| formula | system | functional | remark | core-level O 1s binding energy (from the vacuum level of the adsorbate-free surface, calibrated to one measured line) [eV] | core-level O 1s binding-energy shift (relative to the substrate's own line) [eV] |
|---|---|---|---|---|---|
| amorphous SiO2 with 4.1 OH per nm² | surface O atom (bonded to Si, and to Si of the adsorbate; 0.4 Å below the adsorbate-free surface's top heavy atom) beside the adsorbed product of the step O-Si(nPr)Cl2* + H2O → O-Si(nPr)Cl(OH)* + HCl (earlier: Si(nPr)Cl3 binds at O-H and loses Cl as HCl), coverage 0.69 per nm² | PBEsol ΔSCF on r²SCAN+rVV10 geometries | its lab check passed, but had no case like this; one small patch, and a learned potential made the glass; the surface is metastable, as it has a lower form; the product may have lower forms | 538.05 | -0.11 |
| hydroxylated m-HfO2(001) at a bridging OH coverage of 7.6 nm⁻² | surface O atom (bonded to H and 2 Hf, and to Hf of the adsorbate; 0.2 Å above the adsorbate-free surface's top heavy atom) beside the adsorbed product of the step O-Hf(NEtMe)3* + H2O → O-Hf(NEtMe)2(OH)* + HNEtMe (earlier: Hf(NEtMe)4 binds at O-H and loses NEtMe as HNEtMe), coverage 0.95 per nm² | PBEsol ΔSCF on r²SCAN+rVV10 geometries | its lab check passed, but had no case like this; the product may have lower forms | 537.30 | 1.89 |